Computed values

| compound | space group | system | theory | remark | surface energy γ [J/m^2] |
|---|---|---|---|---|---|
| NbMn (10-10) | R-3m, no. 166 | 4.3 Å film | DFT (PBE) | doubtful | 2.1 |
| InBi (10-10) | P6_3/mmc, no. 194 | 7.2 Å film | PET-MAD-S 1.6 (machine-learned potential) | - | 0.3 |